Computed values

P diffusion along the (10-13)[1-210] symmetric tilt grain boundary in hcp Ru; r²SCAN (remark: this method missed its lab check); energy of the substitutional P above the most stable state of P there 0.00 eV; energy of the pair of substitutional P and a vacancy on Ru sites above the most stable state of P there 1.38 eV; energy of the P interstitial or interstitialcy above the most stable state of P there 0.26 eV